DFT results

crystal  space group  system  functional  result
Mn3GaC  Pm-3m  -  r2SCAN+DMFT at 600 K with a fixed double counting  magnetic-ion contribution to the states at the poorer edge of the DMFT gap (0 if there is no gap or a wide band sets it) 0.00 %
Cs4Ni3F10  Cmce  -  r2SCAN+U  incompressibility 40 GPa
RhAu8  I4/mmm  -  DFT-r2SCAN  modulus of elasticity in shear 18 GPa; Young's modulus (Y) 51 GPa
Rb2Mg2S3  C2/m  (111) face  DFT-r2SCAN  γ_surf 0.3 J/m2
ordered Sr0.8Ca0.2Cl2  I4/m  -  DFT-HSE06  theoretical Eg 6.6 eV
KYMnWO6  P21  -  DFT-r2SCAN  maximum on-site magnetic moment 4.05 μB; spontaneous magnetization 0.00 T; ferromagnetic stabilization energy relative to the lowest competing magnetic order -9 meV per magnetic atom
Re2Be  I4/mcm  (312) face  DFT-r2SCAN  γ_surf 3.8 J/m2
Ti5Si3C  P63/mcm  -  DFT-r2SCAN  incompressibility 161 GPa